DFT results

Within r2SCAN+rVV10, NbTe$_2$ [R3m, rhombohedral] is found to have a G of 23.2 GPa, a modulus of elasticity in tension of 56.8 GPa, a negative ratio of transverse to axial strain of 0.23, a ρ of 6.98 g cm⁻³, an inverse volume compressibility of 29.2 GPa and a universal anisotropy factor A$_U$ of 1.7. In experiments on NbTe2 (hexagonal), the density is 7.6 g/cm³ (298 K).
Within r2SCAN meta-GGA, Zn$_4$Au$_3$Pd [Pmma, orthorhombic] is found to have a calculated band-gap energy of 0.00 eV.